DFT results

Crystal & Space group & System & Functional & Remark & Surface energy σ [J/m^2] \\
\hline
(1 1 0) NiCuAl2 surface & No. 225 & 4.1 Å film & PET-OMat-S (machine-learned potential) & - & 1.27 \\
(1 0 0) Y4SiGeS2 surface & No. 119 & 11.3 Å film & r²SCAN+SOC & doubtful: it includes the strain energy of another functional's geometry & 0.79 \\
SrAuBi2 & P4/nmm & (100) surface, 4.7 Å film & r²SCAN+SOC & doubtful: it includes the strain energy of another functional's geometry & 0.42 \\
(11-20) Co2Ni7 surface & No. 162 & 8.5 Å film & DFT-LDA & doubtful: it includes the strain energy of another functional's geometry & 3.24 \\
(1 0 0) HfSbTe surface & No. 71 & 7.7 Å film & SevenNet-0 (machine-learned potential) & - & 0.91 \\
(11-20) RuCu surface & No. 187 & 7.8 Å film & MACE-MPA-0 (machine-learned potential) & - & 1.96 \\
(1 0 0) CaLa2ThN4 surface & No. 139 & 12.8 Å film & r²SCAN & - & 0.73 \\
(11-20) SrPtAl2 surface & No. 166 & 4.3 Å film & r²SCAN & - & 1.06 \\
(1 0 0) CaRu2GeAs surface & No. 107 & 4.2 Å film & GGA-PBEsol & - & 1.72 \\
(1 1 0) YScIrZn surface & No. 216 & 4.7 Å film & HSE & doubtful: it includes the strain energy of another functional's geometry & 1.08 \\
(1 1 0) MgTaNi2 surface & No. 123 & 4.3 Å film & GGA-PBEsol & - & 1.74 \\
(1 0 0) RbAgI2 surface & No. 119 & 9.0 Å film & SevenNet-0 (machine-learned potential) & - & 0.08 \\
Ga3Al2P5 & C2 & (100) surface, 17.2 Å film & PET-OMat-S (machine-learned potential) & - & 1.22 \\
(0 0 1) CrAl12 surface & No. 204 & 7.5 Å film & r²SCAN & - & 1.15 \\
InSn3Bi & P21/m & (100) surface, 7.7 Å film & GGA-PBEsol & - & 0.42 \\
(10-11) Ti2Cr2C3 surface & No. 166 & 5.1 Å film & MACE-MPA-0 (machine-learned potential) & - & 3.05 \\